Simulation summary

ωB97X-D3(BJ) predicts that the gas-phase transition state leading from HfI4 + Si(NH2)(OSiH3)3 to Hf(NH2)I3 + SiI(OSiH3)3 (singlet path; second reactant: a molecular model of an amino group on oxide; surface modeled: silicon oxynitride) (remark: another of the model's groups binds in the highest saddle, which may lie too low) has a magnitude of the imaginary vibrational frequency of 56 1/cm, a bond length d_Hf–O of the additional bond between the two reacting species of 2.19 Å, a MBO(Hf–O) for the additional bond between reactants 1 and 2 of 0.45, a bond length d_I–Si of the additional bond between the two reacting species of 3.44 Å, a MBO(I–Si) for the additional bond between reactants 1 and 2 of 0.12 and a Hirshfeld group charge Q of the atoms originating from the first reactant of -0.17 e.
ωB97X-D3(BJ) gives the TS of the addition reaction MoO2I2(g) + HI(g) → MoO(OH)I3(g) (on the singlet surface) a magnitude of the imaginary vibrational frequency of 1181 1/cm and a Hirshfeld group charge Q of the atoms originating from the first reactant of 0.15 e.
ωB97X-D3(BJ) gives the transition state of the gas-phase protolysis Ir(CH2CHCH2)(CO)3 + HCOOH → Ir(HCOO)(CO)3 + CH3CHCH2 (singlet path) a magnitude of the imaginary vibrational frequency of 1114 1/cm and a Hirshfeld group charge Q of the atoms originating from the first reactant of 0.25 e.
ωB97X-D3(BJ) predicts that the first-order saddle point along the gas-phase abstraction path from Zn(C2H5)2 + OH to Zn(CH3CH)(C2H5) + H2O (on the doublet potential energy surface) has a magnitude of the imaginary vibrational frequency of 1420 1/cm, a bond length d_Zn–O of the additional bond between the two reacting species of 2.03 Å, a MBO(Zn–O) for the additional bond between reactants 1 and 2 of 0.44, a Hirshfeld group charge Q of the atoms originating from the first reactant of 0.22 e and a total spin population on the atoms of the first reactant of 0.95.
ωB97X-D3(BJ) predicts that the TS for the gas-phase reaction of HCl with cyclo[OSiH2OSiH2OSiH2] to give HOSiH2OSiH2OSiH2Cl (singlet path; second reactant: a molecular model of a siloxane ring of three Si; surface modeled: silica) has a magnitude of the imaginary vibrational frequency of 137 1/cm and a Hirshfeld group charge Q of the atoms originating from the first reactant of -0.16 e.
ωB97X-D3(BJ) gives the transition state of the gas-phase reaction MoO2Br2 + cyclo[OSiH2OSiH2] → MoO2(OSiH2OSiH2Br)Br (singlet path; second reactant: a molecular model of a siloxane ring of two Si; surface modeled: silica) a magnitude of the imaginary vibrational frequency of 125 1/cm and a Hirshfeld group charge Q of the atoms originating from the first reactant of 0.10 e.
ωB97X-D3(BJ) predicts that the first-order saddle point along the gas-phase abstraction path from SiH3N(CH3)2 + OH to SiH2N(CH3)2 + H2O (on the doublet potential energy surface) has a magnitude of the imaginary vibrational frequency of 300 1/cm, a bond length d_Si–O of the additional bond between the two reacting species of 2.91 Å, a MBO(Si–O) for the additional bond between reactants 1 and 2 of 0.13, a Hirshfeld group charge Q of the atoms originating from the first reactant of 0.09 e and a total spin population on the atoms of the first reactant of 0.21.
ωB97X-D3(BJ) predicts that the transition state of the gas-phase reaction HN(CH3)2 + Si(OCH3)(OSiH3)3 → Si(OH)(OSiH3)3 + N(CH3)3 (singlet path; second reactant: a molecular model of a methoxy group; surface modeled: silica) has a magnitude of the imaginary vibrational frequency of 683 1/cm and a Hirshfeld group charge Q of the atoms originating from the first reactant of 0.26 e.
ωB97X-D3(BJ) gives the SiH3I + SiH4 → Si2H6 + HI silylation transition state in the gas phase (on the singlet surface) a magnitude of the imaginary vibrational frequency of 801 1/cm, a bond length d_Si–H of the additional bond between the two reacting species of 1.67 Å, a MBO(Si–H) for the additional bond between reactants 1 and 2 of 0.35, a bond length d_I–Si of the additional bond between the two reacting species of 3.78 Å, a MBO(I–Si) for the additional bond between reactants 1 and 2 of 0.12 and a Hirshfeld group charge Q of the atoms originating from the first reactant of -0.21 e.
ωB97X-D3(BJ) gives the transition state of the gas-phase silylation ZrF4 + SiH4 → Zr(SiH3)F3 + HF (singlet path) a magnitude of the imaginary vibrational frequency of 393 1/cm and a Hirshfeld group charge Q of the atoms originating from the first reactant of -0.05 e.
ωB97X-D3(BJ) predicts that the transition state for the gas-phase reaction of SiCl(CH3)3 with Si(OCH3)(OSiH3)3 to give Si(CH3)3(OSi(OSiH3)3) and CH3Cl (singlet path, step 2 of 2; second reactant: a molecular model of a methoxy group; surface modeled: silica) has a magnitude of the imaginary vibrational frequency of 573 1/cm, a bond length d_Cl–Si of the additional bond between the two reacting species of 3.12 Å, a MBO(Cl–Si) for the additional bond between reactants 1 and 2 of 0.13 and a Hirshfeld group charge Q of the atoms originating from the first reactant of -0.05 e.
ωB97X-D3(BJ) predicts that the transition state of the gas-phase protolysis Pt(MeCp)(CH3)3 + H2O2 → Pt(MeCp)(CH3)2(OOH) + CH4 (on the singlet surface) has a magnitude of the imaginary vibrational frequency of 1312 1/cm and a Hirshfeld group charge Q of the atoms originating from the first reactant of 0.20 e.